Calculated properties

* CaAlSi (P6₃/mmc, No. 194): r²SCAN PDOS(E_F) of calcium 3d orbitals per eV per atom of Ca 0.49, PDOS(E_F) of aluminum 3p orbitals per eV per atom of Al 0.27, PDOS(E_F) of silicon 3p orbitals per eV per atom of Si 0.15
* MnUSe4 (P2/m): r2SCAN+rVV10 PDOS(E_F) of manganese 3d orbitals per eV per atom of Mn 0.31, PDOS(E_F) of uranium 6d orbitals per eV per atom of U 0.10, PDOS(E_F) of uranium 5f orbitals per eV per atom of U 0.36, PDOS(E_F) of selenium 4p orbitals per eV per atom of Se 0.23
* Ti4VIr5 (Pmmm): r²SCAN PDOS(E_F) of titanium 3d orbitals per eV per atom of Ti 0.82, PDOS(E_F) of vanadium 3d orbitals per eV per atom of V 0.62, PDOS(E_F) of iridium 5d orbitals per eV per atom of Ir 0.22
* Y₂NiIr (P2₁/m, No. 11): r²SCAN PDOS(E_F) of yttrium 4d orbitals per eV per atom of Y 0.44, PDOS(E_F) of nickel 3d orbitals per eV per atom of Ni 0.36, PDOS(E_F) of iridium 5d orbitals per eV per atom of Ir 0.26
* Ba₃CaSb₂O₆ (P-3m1, No. 164): r²SCAN PDOS(E_F) of barium 5d orbitals per eV per atom of Ba 0.25, PDOS(E_F) of calcium 3d orbitals per eV per atom of Ca 0.040, PDOS(E_F) of antimony 5s orbitals per eV per atom of Sb 0.017, PDOS(E_F) of antimony 5p orbitals per eV per atom of Sb 0.57, PDOS(E_F) of oxygen 2p orbitals per eV per atom of O 0.13
* Ti3AgN (Pm-3m): r²SCAN PDOS(E_F) of titanium 3d orbitals per eV per atom of Ti 0.76, PDOS(E_F) of silver 4d orbitals per eV per atom of Ag 0.090, PDOS(E_F) of nitrogen 2p orbitals per eV per atom of N 0.027
* Er₅Bi₃ (Pnma, No. 62): r2SCAN+rVV10 PDOS(E_F) of erbium 5d orbitals per eV per atom of Er 0.87, PDOS(E_F) of bismuth 6s orbitals per eV per atom of Bi 0.007, PDOS(E_F) of bismuth 6p orbitals per eV per atom of Bi 0.093
* Y₄SnTeSe₂ (P2/m, No. 10): r2SCAN+rVV10 PDOS(E_F) of yttrium 4d orbitals per eV per atom of Y 0.54, PDOS(E_F) of tin 5s orbitals per eV per atom of Sn 0.004, PDOS(E_F) of tin 5p orbitals per eV per atom of Sn 0.15, PDOS(E_F) of tellurium 5s orbitals per eV per atom of Te 0.004, PDOS(E_F) of tellurium 5p orbitals per eV per atom of Te 0.077, PDOS(E_F) of selenium 4p orbitals per eV per atom of Se 0.056
* Y₃In (Immm, No. 71): r²SCAN PDOS(E_F) of yttrium 4d orbitals per eV per atom of Y 0.90, PDOS(E_F) of indium 5s orbitals per eV per atom of In 0.007, PDOS(E_F) of indium 5p orbitals per eV per atom of In 0.37
* TiVP (Pnma): r²SCAN PDOS(E_F) of titanium 3d orbitals per eV per atom of Ti 0.60, PDOS(E_F) of vanadium 3d orbitals per eV per atom of V 0.56, PDOS(E_F) of phosphorus 3p orbitals per eV per atom of P 0.055
* VRh₃Zn₂ (Cmmm, No. 65): r²SCAN PDOS(E_F) of vanadium 3d orbitals per eV per atom of V 0.81, PDOS(E_F) of rhodium 4d orbitals per eV per atom of Rh 0.44, PDOS(E_F) of zinc 3d orbitals per eV per atom of Zn 0.005
* Hf₃Mn₈Al (P3m1, No. 156): r²SCAN PDOS(E_F) of hafnium 5d orbitals per eV per atom of Hf 0.59, PDOS(E_F) of manganese 3d orbitals per eV per atom of Mn 0.53, PDOS(E_F) of aluminum 3p orbitals per eV per atom of Al 0.20
* CmPt₂ (Fd-3m, No. 227): r²SCAN Cm 6d partial density of states at the Fermi level per eV per Cm atom 0.34, Cm 5f partial density of states at the Fermi level per eV per Cm atom 0.097, PDOS(E_F) of platinum 5d orbitals per eV per atom of Pt 0.19
* Sr₂Ag₅Ga₅ (Pmmm, No. 47): r²SCAN PDOS(E_F) of strontium 4d orbitals per eV per atom of Sr 0.48, PDOS(E_F) of silver 4d orbitals per eV per atom of Ag 0.054, PDOS(E_F) of gallium 4s orbitals per eV per atom of Ga 0.057, PDOS(E_F) of gallium 4p orbitals per eV per atom of Ga 0.40
* Pd₆CuAl (P4/mmm, No. 123): r²SCAN PDOS(E_F) of palladium 4d orbitals per eV per atom of Pd 1.00, PDOS(E_F) of copper 3d orbitals per eV per atom of Cu 0.24, PDOS(E_F) of aluminum 3p orbitals per eV per atom of Al 0.18
* Hf₆IrBi₂ (P-62m, No. 189): r²SCAN PDOS(E_F) of hafnium 5d orbitals per eV per atom of Hf 0.63, PDOS(E_F) of iridium 5d orbitals per eV per atom of Ir 0.31, PDOS(E_F) of bismuth 6s orbitals per eV per atom of Bi 0.005, PDOS(E_F) of bismuth 6p orbitals per eV per atom of Bi 0.043